{"compound": "C6H3Cl2OTl", "space_group": "No. 14", "method": "r2SCAN+rVV10 shifted to the HSE06 gap", "long-wavelength index of refraction": 1.94, "electronic part of the relative permittivity (ε_el)": 3.76, "refractive index at 589 nm": 2.01, "long-wavelength birefringence": 0.364, "Δn(589 nm)": 0.409, "Abbe value": 18}
{"compound": "CaPu(PO4)2", "space_group": "No. 12", "method": "r2SCAN shifted to the HSE06 gap", "long-wavelength index of refraction": 1.77, "electronic part of the relative permittivity (ε_el)": 3.13, "refractive index at 589 nm": 1.81, "long-wavelength birefringence": 0.058, "Δn(589 nm)": 0.058, "Abbe value": 25}
{"compound": "flinkite (Mn3(AsO4)(OH)4)", "method": "r2SCAN+U shifted to the HSE06 gap", "long-wavelength index of refraction": 1.78, "electronic part of the relative permittivity (ε_el)": 3.17, "refractive index at 589 nm": 1.82, "long-wavelength birefringence": 0.048, "Δn(589 nm)": 0.063, "Abbe value": 20, "experiment": "refractive index = 1.801 (flinkite, at 589 nm)"}
{"compound": "Sr2Ag2IrO6", "space_group": "C2/m", "method": "r2SCAN shifted to the HSE06 gap", "long-wavelength index of refraction": 2.26, "electronic part of the relative permittivity (ε_el)": 5.09, "refractive index at 589 nm": 2.59, "long-wavelength birefringence": 0.172, "Δn(589 nm)": 0.525, "direct absorption onset at α = 1 μm⁻¹ [eV]": 1.78}
{"compound": "rubidium germyl", "space_group": "No. 11", "method": "r2SCAN shifted to the HSE06 gap", "long-wavelength index of refraction": 1.87, "electronic part of the relative permittivity (ε_el)": 3.49, "refractive index at 589 nm": 1.96, "long-wavelength birefringence": 0.029, "Δn(589 nm)": 0.040, "Abbe value": 11}
{"compound": "EuAl2Si2O8", "space_group": "No. 165", "method": "r2SCAN shifted to the HSE06 gap", "long-wavelength index of refraction": 1.56, "electronic part of the relative permittivity (ε_el)": 2.44, "refractive index at 589 nm": 1.58, "long-wavelength birefringence": 0.005, "Δn(589 nm)": 0.005, "Abbe value": 56}
{"compound": "Y2HfO5", "space_group": "No. 63", "method": "r2SCAN shifted to the HSE06 gap", "long-wavelength index of refraction": 1.85, "electronic part of the relative permittivity (ε_el)": 3.43, "refractive index at 589 nm": 1.88, "long-wavelength birefringence": 0.035, "Δn(589 nm)": 0.037, "Abbe value": 47}
{"compound": "C16H11N5S2", "space_group": "No. 2", "method": "r2SCAN+rVV10 shifted to the HSE06 gap", "long-wavelength index of refraction": 2.00, "electronic part of the relative permittivity (ε_el)": 4.01, "refractive index at 589 nm": 2.15, "long-wavelength birefringence": 0.609, "Δn(589 nm)": 0.836, "direct absorption onset at α = 1 μm⁻¹ [eV]": 2.84}